Calculated properties

r2SCAN+rVV10 predicts that cubic As4Ba4Si [P-43n] (at T = 600 K) has a cutoff frequency for 50% of the phonon heat transport in 100 nm grains of 26 1/cm and a cutoff frequency for 90% of the phonon heat transport in 100 nm grains of 55 1/cm. r2SCAN+U gives monoclinic Mn2O7PV [Cm] (at T = 300 K) a cutoff frequency for 50% of the phonon heat transport in 100 nm grains of 75 1/cm and a cutoff frequency for 90% of the phonon heat transport in 100 nm grains of 237 1/cm. r2SCAN gives Cu2Sc2Ge4O13 [P21/m] (at 300 K) a cutoff frequency for 50% of the phonon heat transport in 100 nm grains of 68 1/cm and a cutoff frequency for 90% of the phonon heat transport in 100 nm grains of 258 1/cm. r2SCAN gives Ag2TeO5 [Cc] (at 300 K) a cutoff frequency for 50% of the phonon heat transport in 100 nm grains of 66 1/cm and a cutoff frequency for 90% of the phonon heat transport in 100 nm grains of 273 1/cm. r2SCAN+U gives rhombohedral FeMg2O6Pt [R3] (at T = 300 K) a cutoff frequency for 50% of the phonon heat transport in 100 nm grains of 90 1/cm and a cutoff frequency for 90% of the phonon heat transport in 100 nm grains of 220 1/cm. r2SCAN+rVV10 gives monoclinic silicon ditelluride (SiTe2) [P21/c] (at T = 300 K) a cutoff frequency for 50% of the phonon heat transport in 100 nm grains of 32 1/cm and a cutoff frequency for 90% of the phonon heat transport in 100 nm grains of 138 1/cm. r2SCAN+rVV10 predicts that CdI2-type platinum dioxide (at T = 600 K) has a cutoff frequency for 50% of the phonon heat transport in 100 nm grains of 146 1/cm and a cutoff frequency for 90% of the phonon heat transport in 100 nm grains of 241 1/cm. r2SCAN+U predicts that Ba2MnNbO6 [I4/mmm] (at 300 K) has a cutoff frequency for 50% of the phonon heat transport in 100 nm grains of 117 1/cm and a cutoff frequency for 90% of the phonon heat transport in 100 nm grains of 320 1/cm.